[r2SCAN+rVV10] AgCuSb₂S₄ in #31: density = 5.15 g/cm³, cohesive energy = 3.43 eV/atom
[r²SCAN] Al₂Te₃ in #44: density = 4.42 g/cm³, energy above competing phases = 17 meV/atom, cohesive energy = 3.34 eV/atom [expt.: Al2Te3 (hexagonal): density 4.5 g/cm³ (298 K); Al2Te3 (phase not stated): cohesive energy 3.36 eV per atom (heats of formation)]